First-principles data

Ge_As (site 3 of 3) in Ga8P5As3 (P1, #1) (1/6 substitution) was studied in DFT (PBEsol) (remark: doubtful), where its substitution energy equals 1.1 eV.
Te substituting for Se in La4PtSeS2 (P2/m) (1 in 4) was studied in mBEEF (remark: doubtful: it includes the strain energy of another functional's geometry), where its substitution energy equals 1.1 eV.
As_Se (next to 3 Sb) in Ge2Sb4Se3Te5 (Cm, #8) (1/9 substitution) was studied in DFT (LDA) (remark: doubtful: it includes the strain energy of another functional's geometry), where its substitution energy equals 0.4 eV.
Within DFT (r2SCAN), Ti_Zr in Sc3ZrSn2N2 (P3m1, #156) (1/4 substitution) is found to have a substitution energy of 0.4 eV.
As_Se in Fr2PdSe2 (Immm, #71) (1/14 substitution) was studied in r2SCAN+D3(BJ)-ATM (remark: doubtful: it includes the strain energy of another functional's geometry), where its substitution energy equals 1.6 eV.
Li_V (12-fold site) in V3B2 (P4/mbm, #127) (1/18 substitution) was studied in DFT (PBEsol), where its substitution energy equals 2.1 eV.
Within r2SCAN+rVV10, Cu substituting for Nb (site 2 of 2) in NbSe2 (P63/mmc) (1 in 12) is found to have a substitution energy of 4.0 eV.
Within DFT (r2SCAN), Sc substituting for Sr in SrLaCu2As2 (P-3m1) (1 in 4) is found to have a substitution energy of 1.1 eV.
Within DFT (r2SCAN), Au substituting for Pt in Nb2Mn3Pt (R-3m) (1 in 4) is found to have a substitution energy of 1.5 eV.
Within r2SCAN+D3(BJ)+SOC, Na_Hf in Hf2ZrIr9 (P4/mmm, #123) (1/4 substitution) is found to have a substitution energy of 5.4 eV.
Within MACE-MPA-0 (machine-learned potential), Fe_In (site 2 of 2) in super-Cmcm InSb (1/12 substitution) is found to have a substitution energy of 1.5 eV.
Within SevenNet-0 (machine-learned potential), As_S (site 2 of 3) in Hf3Ta2S3Se7 (P3m1, #156) (1/9 substitution) (remark: doubtful: it includes the strain energy of another functional's geometry) is found to have a substitution energy of 2.0 eV.